## Si (elemental silicon) (space group Fd3̄m, cubic), ordered alloy with Ge substituting for 1 of 2 Si atoms, neutral SiGe supercell, space group F4̄3m, uniaxial tension along [111], all other stress components relaxed
DFT-r2SCAN results
true tensile stress (at 15% tensile strain): 17.5 GPa
true tensile stress (at 17.5% tensile strain): 17.9 GPa
true tensile stress (at 20% tensile strain): 17.8 GPa
true tensile stress (at 22.5% tensile strain): 16.8 GPa